the gas-phase ligand exchange TiH2I2 + SiH4 → TiH3I + SiH3I / collision-limit rate theory on CCSD(T)//ωB97X-D3(BJ) (remark: not checked against measurements; no saddle was found, and the real rate may be far lower; the pair may lose H2 instead) / log10 of an upper limit on the rate constant (cm³ molecule⁻¹ s⁻¹) at 100 °C in the high-pressure limit: -27.9 / log10 of an upper limit on the rate constant (cm³ molecule⁻¹ s⁻¹) at 200 °C in the high-pressure limit: -23.8 / log10 of an upper limit on the rate constant (cm³ molecule⁻¹ s⁻¹) at 300 °C in the high-pressure limit: -21.1 / log10 of an upper limit on the rate constant (cm³ molecule⁻¹ s⁻¹) at 400 °C in the high-pressure limit: -19.2